Crystal	Space group	System	Method	Result
Ti₂Si₃C₅	Imm2	-	GGA-PBEsol	compression modulus 195 GPa
MgCdSnS₃	P3m1	(112̄0) biaxial strain, ε∥ = +1%, ε⊥ = 0	HSE	calculated minimum direct energy gap 1.781 eV; strain energy 2.128 meV atom⁻¹; avg. in-plane stress (+ = tension) 1.596 GPa